PBEsol on rescaled r2SCAN geometries run on Al3Ir (P63/mmc), free-standing 1.35 nm diameter [2-1-10] nanowire, 40 atoms per repeat, as Al30Ir10 finished: density of states at the Fermi level = 0.348 states/(eV atom)
PBEsol run on Zn_n (n = 2) on O-precovered Mo(110) (½ ML O in threefold hollows, 2×1 periodicity), lowest-energy structure found, unreacted with the surface (remark: the same calculation in r2SCAN+rVV10 missed its lab check) finished: binding energy per atom against isolated adatoms (positive if bound) = 0.18 eV, energy to detach one atom as an isolated adatom = 0.36 eV, energy per atom relative to the bulk metal = 0.36 eV, binding energy per atom against free atoms (positive if bound) = 1.22 eV